First-principles data

| formula | symmetry | system | functional | remark | result | observed |
|---|---|---|---|---|---|---|
| V2Ru3Ge2 | R3m | - | HISS | - | theoretical lowest direct bandgap 1.680 eV | - |
| Sc2HfIr9 | P4/mmm | neutral interstitial B atom, periodic cell with 24 atoms | r²SCAN | - | average DOS within approximately ±0.4 eV of the Fermi level 0.703 states/eV per atom | - |
| rock-salt PbSe | Fm-3m | Ru substituting for Pb, 1 in 16 | DSH | - | theoretical electronic gap between occupied and empty levels 0.394 eV | - |
| Na2LaYSe4 | P2/m | neutral La interstitial, relative to the pure elements, supercell of 32 atoms | N12 | doubtful: it includes the strain energy of another functional's geometry | ΔE_f 0.61 eV | - |
| InGaAs2 | - | (110) film, about 8 Å thick, with Sb for the outermost As | PBEsol | - | ionization potential 4.44 eV | - |
| Hf3TiW4As8 | Cm | - | PET-OMAD-S (machine-learned potential) | - | arithmetic mean of the Voigt and Reuss shear moduli 81.68 GPa; Young's modulus E in the Hill approximation 206.9 GPa; highest phonon frequency at q = 0 for the cell used in the calculation 294.5 cm^-1; formation energy referenced to the Pmc21 phases of TiWAs2 and HfWAs2 6.380 meV per atom; isotropic Poisson ratio (VRH) 0.267; polycrystalline P-wave velocity 4.731 km s⁻¹ | - |
| ordered Cd0.25Zn0.75Te | R3m | (11-20) face, slab thickness = 10.9 Å | r²SCAN | - | ionization potential 5.45 eV | - |
| MgLaRhGe2 | I-4m2 | (100) face, slab thickness = 6.2 Å | optB88-vdW | - | theoretical E_g 0.00 eV | - |
| AuAg4In | Cmmm | (100) face, slab thickness = 4.1 Å | BEEF-vdW | doubtful: the k-mesh, or the interpolation on it, may be too coarse | work function Φ 4.38 eV | - |
| CoPt2Cu | P4/mmm | - | r²SCAN | - | average DOS within approximately ±0.2 eV of the Fermi level 0.662 states/eV per atom; avg. Fermi velocity v_F 4.864 10⁵ m/s; spin polarization near the Fermi level -49.50 %; largest single-site spin moment (m_max) 2.205 Bohr magnetons | - |
| ScZr2In3 | Cmmm | (100) face, slab thickness = 13.2 Å | optB88-vdW | doubtful: it includes the strain energy of another functional's geometry | surface formation energy 1.27 J m⁻² | - |
| Sr2SeBr2 | R-3m | free-standing 2D crystal, 1-layer-thick film | vdW-DF-C09 | - | cleavage energy E_cl 0.24 J m⁻² | - |
| FeSi | Pm-3m | - | PBEsol+DMFT | - | theoretical E_g 0.00 eV | FeSi (P213): band gap = 0.04 eV (approximate, correlated semiconductor, low-temperature gap) |
| CaZnPb | - | (10-10) thin film, ~12 Å thick, outermost Zn replaced by In | PBEsol | - | average DOS within approximately ±0.2 eV of the Fermi level 0.522 states/eV per atom | - |
| Pt2Zn3Sn2 | P63/mmc | neutral Zn interstitial, periodic cell with 42 atoms | WC | - | average DOS within approximately ±0.4 eV of the Fermi level 0.255 states/eV per atom | - |
| In3SbS6 | P21/m | (010) face, slab thickness = 5.8 Å | r²SCAN | - | mean nearest-neighbour distance 2.420 angstrom; separation of the film's two opposite outermost atomic planes 4.357 angstrom; shortest nearest-neighbor distance 2.328 angstrom | - |